## α-CaF2, Hf_Ca, 1/8 substitution
hybrid DFT (HSE06) results
remark: doubtful: two programs disagree under PBEsol
max. atomic spin moment m_s: 1.023 μB

## MnSeO4 [Cmcm]
DFT (PBEsol) results
max. atomic spin moment m_s: 4.002 μB
measured: ordered moment = 4.76 μB (α, NiSO4 type, for Mn, 5 K, neutron diffraction)

## tetragonal Cr8Co [I4/mmm], neutral V_Cr (next to 2 Co and 6 Cr), 27-atom simulation cell
DFT (r2SCAN) results
remark: doubtful
max. atomic spin moment m_s: 1.681 μB

## monoclinic Ba2OFAt [C2/m], La_Ba (5-fold site), 1/12 substitution
TASK results
remark: doubtful: the result may have an error that comes from the set-up or the analysis
max. atomic spin moment m_s: 0.128 μB

## CdMn2Br6 [P-31m], sheet, 1 layer
r²SCAN+rVV10 results
max. atomic spin moment m_s: 4.614 μB

## cubic K3CrH6 [Fm-3m], (1 1 0)-oriented surface, slab thickness = 11.9 Å
HSE12s results
max. atomic spin moment m_s: 2.467 μB

## orthorhombic VGaO3 [Cmcm]
BEEF-vdW results
remark: not the ground state
max. atomic spin moment m_s: 1.883 μB

## monoclinic Li3OsO4 [C2/m], (0 1 0)-oriented surface, slab thickness = 5.8 Å
r²SCAN+D3(BJ) results
remark: not the ground state
max. atomic spin moment m_s: 1.470 μB

## Fe5CoGe6 [P2/m]
BEEF-vdW results
remark: doubtful: the result may owe much to the strain of another method's geometry
max. atomic spin moment m_s: 1.623 μB

## VNbO4 [C2/m], (110) surface, 11.0 Å film
N12 results
max. atomic spin moment m_s: 1.754 μB

## hexagonal CsNiBr3 [P63/mmc]
r²SCAN+rVV10 results
max. atomic spin moment m_s: 1.550 μB

## tetragonal Sr2CuFeO3S [P4/nmm], (1 0 0)-oriented surface, slab thickness = 5.8 Å
HSE03 results
max. atomic spin moment m_s: 4.036 μB

## tetragonal Ru2CoAl2 [I4/mmm], (0 0 1)-oriented surface, slab thickness = 14.0 Å
DFT (r2SCAN) results
max. atomic spin moment m_s: 2.250 μB

## rhombohedral YInSe2 [R3m], neutral In_Se (3-fold site), 28-atom simulation cell
DFT (PBEsol) results
max. atomic spin moment m_s: 0.115 μB

## HfCrRuAl [F-43m], (110) surface, 15.4 Å film
DFT (PBEsol) results
max. atomic spin moment m_s: 3.103 μB

## rhombohedral CaPtF6 [R-3], Al_Pt, 1/4 substitution
DFT (r2SCAN) results
max. atomic spin moment m_s: 0.138 μB

## rhombohedral ScCu2InO4 [R-3m], neutral Cu_In, 32-atom simulation cell
LAK results
max. atomic spin moment m_s: 0.843 μB

## γ-MnSe, (10-10)-oriented surface, slab thickness = 3.6 Å
r²SCAN+SOC results
remark: not the ground state
max. atomic spin moment m_s: 4.497 μB
maximum absolute m_orb over all atomic sites: 0.008 μB

## orthorhombic CeCrS3 [Pnma], (0 1 0)-oriented surface, slab thickness = 7.4 Å
DFT (PBEsol) results
max. atomic spin moment m_s: 2.720 μB
N(E) within ~0.2 eV of E_F: 1.516 states/eV per atom
spin polarization near E_F: 75.92 %

## orthorhombic BaRuO3 [Imma]
hybrid DFT (HSE06) results
max. atomic spin moment m_s: 1.366 μB

## orthorhombic GdNiO3 [Pnma]
hybrid DFT (HSE06) results
max. atomic spin moment m_s: 6.934 μB

## Mn6ZnGeN2 [P4/mmm], neutral N-on-Zn antisite, 40-atom cell
DFT (r2SCAN) results
max. atomic spin moment m_s: 3.420 μB

## hexagonal CsVCl3 [P63/mmc], (10-10)-oriented surface, slab thickness = 12.4 Å
DFT (PBEsol) results
remark: not the ground state; doubtful: differences from other cells or methods may come from unequal k-meshes, smearings or other settings
max. atomic spin moment m_s: 1.883 μB

## monoclinic MnZnF4 [P21/c]
PBEsol+SOC results
remark: not the ground state
max. atomic spin moment m_s: 4.569 μB
maximum absolute m_orb over all atomic sites: 0.000 μB